{"formula": "SrLuAgSe3", "sg": "Cmcm", "xc": "HSE06", "theoretical minimum direct band gap [eV]": 2.419}
{"formula": "ScInZnSe3", "sg": "Cmcm", "case": "-1% biaxial strain in the (010) plane", "xc": "r2SCANh", "theoretical minimum direct band gap [eV]": 2.054, "E(ε) − E(0) [meV per atom]": 1.417, "average in-plane stress (tensile positive) [GPa]": -0.922}
{"formula": "As2OSeS", "sg": "P1", "case": "-2.4% biaxial strain in the (010) plane", "xc": "rVV10", "theoretical minimum direct band gap [eV]": 0.636}
{"formula": "Pb2MgSnTe4", "sg": "R3m", "case": "+1% biaxial strain in the (11-20) plane", "xc": "PBEsol", "theoretical minimum direct band gap [eV]": 0.500}
{"formula": "NbS2F2", "sg": "P-1", "case": "at 2 GPa", "xc": "r2SCAN", "theoretical minimum direct band gap [eV]": 1.830}
{"formula": "SrPbF6", "sg": "Fm-3m", "xc": "DD-r2SCANH", "theoretical minimum direct band gap [eV]": 10.46}
{"formula": "GeSiC2", "sg": "P-6m2", "case": "at 1.5 GPa", "xc": "DD-RSH-CAM", "theoretical minimum direct band gap [eV]": 2.352}
{"formula": "TiSiC2", "sg": "P63mc", "case": "on the lattice of HfSiC2", "xc": "r2SCAN", "theoretical minimum direct band gap [eV]": 1.289}
{"formula": "Rb2Ga2SiGe", "sg": "P-6m2", "xc": "HSE06", "theoretical minimum direct band gap [eV]": 0.867}
{"formula": "RbBaSb", "sg": "P63/mmc", "xc": "HSE06", "theoretical minimum direct band gap [eV]": 0.455, "reciprocal of the direction-averaged inverse hole effective mass [m_e]": 0.188}
{"formula": "KTlI2", "sg": "R3m", "xc": "AM05", "theoretical minimum direct band gap [eV]": 2.893}
{"formula": "Zn2HgAsI3", "sg": "Pm", "case": "+2.4% biaxial strain in the (010) plane", "xc": "HSE06", "theoretical minimum direct band gap [eV]": 1.554, "E(ε) − E(0) [meV per atom]": 3.740, "average in-plane stress (tensile positive) [GPa]": 0.657}